Computed values

La2Fe2Al2C (C2/m), (010) surface, 8.4 Å film by BEEF-vdW (remark: doubtful: it includes the strain energy of another functional's geometry) -> surface energy 1.60 J/m²
Sr3PbTe4 (P4/mmm), (110) surface, 6.6 Å film by hybrid DFT (HSE06) -> surface energy 0.24 J/m²
Ti4Ga5Sn (P4/m), (110) surface, 13.4 Å film by DFT (r2SCAN) -> surface energy 1.96 J/m²
(11-20)-oriented NbTiHfN3 surface (P3m1), slab thickness = 7.7 Å by BLYP (remark: doubtful: it includes the strain energy of another functional's geometry) -> surface energy 2.08 J/m²
AgSbS2 (P2/c), (001) surface, 5.4 Å film by hybrid DFT (HSE06) -> surface energy 0.12 J/m²
niobium diarsenide (NbAs2) (C2/m), (110) face, slab thickness = 9.3 Å by rev-vdW-DF2 (remark: doubtful: it includes the strain energy of another functional's geometry) -> surface energy 1.55 J/m²
(10-11)-oriented Sn6V6Hf surface (P6/mmm), slab thickness = 12.4 Å by optPBE-vdW (remark: doubtful: it includes the strain energy of another functional's geometry) -> surface energy 1.38 J/m²
(001)-oriented Li4SeO5 surface (C2/c), slab thickness = 11.6 Å by DFT-LDA (remark: doubtful: it includes the strain energy of another functional's geometry) -> surface energy 0.91 J/m²
(100)-oriented GaAg2SrS4 surface (I-42m), slab thickness = 10.1 Å by MACE-MPA-0 (machine-learned potential) -> surface energy 0.29 J/m²
Pt4Au (I4/m), (100) surface, 9.4 Å film by hybrid DFT (HSE06) (remark: doubtful: it includes the strain energy of another functional's geometry) -> surface energy 1.85 J/m²
HfIr2Zn (Fm-3m), (110) surface, 11.0 Å film by optB86b-vdW (remark: doubtful: it includes the strain energy of another functional's geometry) -> surface energy 2.38 J/m²
(11-20)-oriented CaSb surface (P63/mmc), slab thickness = 14.2 Å by DFT-LDA (remark: doubtful: the k-mesh, or the interpolation on it, may be too coarse) -> surface energy 0.67 J/m²